Crystal & Space group & System & Method & Remark & Result \\
\hline
ordered Al$_{0.5}$Ga$_{0.5}$Sb & P$\bar{4}$m2 & - & TASK & - & electron band mass 0.14 m0 \\
Mn2Ag4GaPb & R-3m & - & PET-OMat-S (machine-learned potential) & - & heat of formation 0.19 eV per atom \\
LaMg$_2$Ge$_2$ & P$\bar{3}$m1 & - & PET-OMat-S (machine-learned potential) & without LO-TO splitting & top zone-centre optical mode 233 cm-1 \\
TiMoN & I4$_1$md & +2.4% [100] uniaxial strain, lateral dimensions fixed & DFT-PBEsol & - & nearest-neighbor distance averaged over all atoms 2.034 Å; minimum first-shell coordination distance d$_{min}$ of N 2.017 Å; longest N–neighbour distance in the first coordination sphere 2.147 Å \\
α-BiB$_3$O$_6$ & - & (100) biaxial strain, ε = +1.5% & DFT-PBE & - & lowest zone-center optical phonon frequency (negative if imaginary) 105.2 cm-1 \\
MoSeTe & P63mc & - & DFT (LDA) & - & atomic volume 21.6 Å³ per atom \\
Ga$_2$PN & P$\bar{4}$m2 & - & DFT-PBE & - & calculated electronic band gap 0.00 eV \\
Pb$_2$MgSe$_2$Te & P$\bar{3}$m1 & uniaxial strain ε = +0.8% along [0001] & DFT (LDA) & - & calculated E$_g$^dir 0.728 eV \\
Cu2ZnTiS4 & Pmn2_1, No. 31 & - & PBE0 & - & calculated electronic band gap 2.59 eV \\
GaScO$_3$ & R3c & in the unit cell of GaAlO$_3$ & DFT-PBEsol & - & nearest-neighbor distance averaged over all atoms 1.867 Å; mean distance between the scandium site and the 6 closest atoms 2.035 Å \\
NiCuAl$_6$ & P$\bar{6}$m2 & - & PET-OMat-S (machine-learned potential) & - & atomic volume 15.2 Å³ per atom \\
alpha-cristobalite-like CO$_2$ & - & - & HSE06@PBE & - & calculated electronic band gap 9.01 eV \\